Computed values

r²SCAN+SOC gives TiVMnCo [P4mm] an orbital magnetic moment of titanium with spins along c of 0.002 Bohr magnetons, an orbital magnetic moment of vanadium with spins along c of -0.004 Bohr magnetons, an orbital magnetic moment of manganese with spins along c of 0.003 Bohr magnetons, an orbital magnetic moment of cobalt with spins along c of 0.036 Bohr magnetons, a Ti orbital moment for magnetization along the a axis of 0.003 Bohr magnetons and a V orbital moment for magnetization along the a axis of -0.003 Bohr magnetons.
r²SCAN gives RbKReF6 [P-31c] a hole effective density of states (Nv) at 300 K of 1.8e+21 cm⁻³ and a ΔE to next VB (same spin) of 0.00 eV.
r²SCAN+U predicts that β-lithium hexafluorotitanate(III) has a C44 of 39.6 GPa, a C55 of 23.5 GPa, a C66 of 26.2 GPa, a C15 of -5.3 GPa, a C25 of -0.1 GPa and a C35 of -4.1 GPa.
r²SCAN gives NaLiMnSe3 [P21/m] a minimum lithium–selenium bond distance d_min of 2.43 Å, a minimum manganese–selenium bond distance d_min of 2.50 Å and a minimum sodium–selenium bond distance d_min of 3.01 Å.
r²SCAN predicts that Mg2InOsO6 [R3] has an energy above the convex hull of 33 meV atom⁻¹, an E_coh per atom of 5.13 eV/atom, a density ρ of 6.76 g/cm³ and a formation energy with SOC of -2.033 eV/atom.
r²SCAN predicts that TaNi9In2 [P4/mmm] has a heat of formation of -0.17 eV/atom.
r²SCAN gives Au4InSnSb2 [I4/mmm] a C_abs/V of a small sphere in water (400–700 nm) of 6.7 μm²/μm³ and a C_abs/V of a small sphere in water (700–1350 nm) of 2.1 μm²/μm³.
r²SCAN gives Sc2Hf2Al [Cmcm] a N(E_F) including spin-orbit coupling of 0.82 per eV per atom and an E_coh (SOC) of 4.89 eV/atom.
r²SCAN gives Ca2Pt4GaGe3 [P-4m2] (remark: elastically unstable) a C11 of 151 GPa, a C12 of 75.9 GPa, a C13 of 116 GPa, a C33 of 185 GPa, a C44 of 41.5 GPa and a C66 of -11.1 GPa.
r²SCAN gives Ba2RhIr [Amm2] a zz component of the Rh electric-field-gradient tensor in its principal axis system of 5.67 ×10²¹ V/m² and a η of the EFG at Rh of 0.66.
r²SCAN predicts that Ti7Ga2 [P-3m1] has an average volume of titanium atoms by Bader partitioning of 14.7 Å³ and an average volume of gallium atoms by Bader partitioning of 22.7 Å³.
r²SCAN predicts that Fe10Al6B [P-31m] has an absolute value of eQV_zz/h at the boron nucleus of 0.201 MHz and a highest nuclear quadrupole resonance frequency of boron of 0.101 MHz.